Simulation summary

At the DD-PBE0 on HSE06 geometries level, a Mg–Hf defect pair (Mg(Al)–Hf(Al)) in wurtzite AlN (charge -1, spin 1/2, about Cs symmetry, nucleus: N with 4 Al at 1.87 to 1.90 Å, 3.55 Å from the atom with the most spin) (remark: the sign means little, as η is near 1) shows a quadrupole coupling eQVzz/h of ¹⁴N of 0.12 MHz.